| Formula | Space group | Case | Functional | Remark | Result |
|---|---|---|---|---|---|
| gaseous CdBr2⁺ | - | doublet, cation of: cadmium dibromide | ωB97X-D3(BJ) | - | shortest Cd-Br distance (center to ligand) 2.348 Å; longest Cd-Br distance (center to ligand) 2.582 Å; Br-Cd-Br angle 180 degrees |
| the gas-phase dissociative ionization e⁻ + RuH(CO) → RuH + CO⁺ + 2 e⁻ | - | - | r2SCAN-D4//ωB97X-D3(BJ) | not checked against measurements | thermochemical threshold energy at 0 K 16.39 eV |
| Sr3Sn5 | Cmcm, orthorhombic | r2SCAN structure, axes b < a < c | r2SCAN+SOC + Boltzmann transport with a constant relaxation time | the same calculation in r2SCAN missed its lab check on Hall coefficients for a constant mean free path | ordinary weak-field Hall coefficient at 295 K (negative if electron-like) (field along a) 2.29 ×10⁻¹⁰ m³/C; ordinary weak-field Hall coefficient at 295 K (negative if electron-like) (field along b) 4.65 ×10⁻¹⁰ m³/C; ordinary weak-field Hall coefficient at 295 K (negative if electron-like) (field along c) -2.10 ×10⁻¹⁰ m³/C; ordinary weak-field Hall coefficient at 295 K (negative if electron-like) (averaged over directions) 1.61 ×10⁻¹⁰ m³/C |
| a-InGaZnO (In:Ga:Zn = 4:1:1) | - | O atom (bonded to 2 In and 1 Ga; 2.55 Å from the defect) at interstitial H (charge -1; as a hydroxyl; nearest metals Ga at 2.3 Å, In at 2.4 Å, In at 2.6 Å, Zn at 2.7 Å and In at 2.7 Å) | r2SCAN | not checked against measurements; a learned potential made the glass; metals trap two of the electrons, and in HSE06 such forms are almost never as stable as charge +1; without the cell's charged background, about 0.2 eV higher per unit of positive charge; with the core hole its sign may differ | initial-state O 1s binding-energy shift (relative to its element's mean in the defect-free film) 0.11 eV; initial-state O 1s binding-energy shift (relative to the same atom without the defect) -0.12 eV |
| single W-for-Ti substitution 1.1 Å under the mixed Si–Ti termination of Ti5Si3(0001) | - | - | BEEF-vdW on rescaled rev-vdW-DF2 geometries | the same calculation in rev-vdW-DF2 missed its lab check on pure metals | substitution energy (W taken from solid W, Ti returned to solid Ti) 0.57 eV |
| dissociation of adsorbed TiHF3 into TiF3* and H* on Al-terminated Al3Ti(110) | - | - | harmonic transition-state theory on r2SCAN+rVV10//rev-vdW-DF2 | the same calculation in rev-vdW-DF2 missed its lab check on barriers | log10 of the forward rate constant in s⁻¹ (200 °C) 4.2; log10 of the forward rate constant in s⁻¹ (300 °C) 5.8; log10 of the forward rate constant in s⁻¹ (400 °C) 7.0 |
| rutile germania | P42/mnm, tetragonal | phosphorus interstitial defect (P(i)) | HSE06 + a hydrogenic model with r2SCAN's band mass | a lower state may be missing; the host's gap may be too narrow; this method missed its lab check | transition level above valence band (+3/+2) 3.61 eV; transition level below conduction band (+3/+2) 0.20 eV; transition level above valence band (+2/+1) 3.72 eV; transition level below conduction band (+2/+1) 0.09 eV; transition level above valence band (+1/0) 3.78 eV; transition level below conduction band (+1/0) 0.02 eV |
| gas-phase dissociative ionization e⁻ + BHEt2 → BHEt⁺ + C2H5 + 2 e⁻ | - | - | r2SCAN-D4//ωB97X-D3(BJ) | not checked against measurements | thermochemical threshold energy at 0 K 10.93 eV |
| clean (110) surface of tungsten | - | Cl atom (in ClMo; bonded to Mo, and to 2 W of the surface) of the adsorbed product of the step MoCl3* → MoCl2* + Cl* (earlier: MoCl5 dissociates at its bond to Cl, then the fragment gives Cl to the face), coverage 0.88 per nm² | RPBE ΔSCF on r2SCAN+rVV10 geometries | not checked against measurements; one Cl had left the Mo atom beforehand, which the equation doesn't show; the product may have lower forms | core-level Cl 2p3/2 binding-energy shift (relative to Cl bonded to H in gaseous HCl, after adding the adsorbate-free surface's work function) -3.86 eV |
| Al(Me-amd)(CH3)2 adsorbed on Ru(10-11) | - | Me-amd: N,N'-dimethylacetamidinate | rev-vdW-DF2 | some starts fell apart, so it may be short-lived | zero-point energy change on adsorption 0 eV; net Bader charge on the adsorbate 0.01 e; work function change on adsorption (one adsorbate per 0.93 nm²) -1.37 eV; highest harmonic wavenumber of the adsorbate 3043 cm-1 |
| gas-phase reaction Ti(MeCp)(NMe2)3 → Ti(MeCp)(NMe2)2 + NMe2 | - | - | PBE0-D3(BJ) | not checked against measurements | bond dissociation enthalpy at 298 K 258.4 kJ/mol; reaction entropy at 298 K and 1 bar 203 J/(mol K) |
| ZnInGaO4 | R3m | As on Zn's site, ordered model, charge +1 | PBEsol | its small supercell probably lowers the symmetry; rough, as it relaxed to another structure than r2SCAN's; that move may be an artifact of one k-point | on-site force constant of As (softest direction) 13.9 eV/Å²; on-site force constant of As (intermediate direction) 14.2 eV/Å²; on-site force constant of As (stiffest direction) 15.0 eV/Å² |
| HNO3 adsorbate on a hydroxylated α-Al2O3(0001) surface with a bridging OH coverage of 15.3 per nm² | - | coverage 0.73 per nm², intact | r2SCAN+rVV10 | not checked against measurements | adsorption energy (negative if bound) -1.04 eV |
| HfSiO4 | I41/amd | vacancy of Hf, net spin 1 μB at charge -3 and 0 μB at charge -4 | HISS | one charge is never the lowest (negative U) | mass-weighted displacement ΔQ between the charge states (-3/-4) 2.70 amu^½ Å; largest displacement of an atom between the charge states (-3/-4) 0.18 Å |
| germanium | Fd-3m, cubic | in shear on (111) along [11-2], other stresses relaxed | r2SCAN | - | distance between the Ge-Ge neighbours that the load stretches most (at 0% shear strain) 2.460 Å; distance between the Ge-Ge neighbours that the load stretches most (at 1.4% shear strain) 2.464 Å; distance between the Ge-Ge neighbours that the load stretches most (at 3.5% shear strain) 2.470 Å; distance between the Ge-Ge neighbours that the load stretches most (at 7% shear strain) 2.478 Å; distance between the Ge-Ge neighbours that the load stretches most (at 10.5% shear strain) 2.488 Å; distance between the Ge-Ge neighbours that the load stretches most (at 14% shear strain) 2.496 Å |
| o-Hf0.5Zr0.5O2(100)/a-SiO2 heterostructure | - | O atom (bonded to 2 Hf at 2.09 to 2.10 Å and 1 Zr at 2.21 Å; 0.3 Å from the defect's centre; 5.5 Å into the orthorhombic Hf0.5Zr0.5O2 from the interface) at an O vacancy (charge +2; 5.7 Å into the orthorhombic Hf0.5Zr0.5O2 from the interface) in a stack | HSE06 | one small model of the interface; the alloy is an ordered stand-in; atoms move off their sites; the defect has rebonded away from its first site | intrinsic-atomic-orbital (IAO) charge of O (ground state) -0.82 e |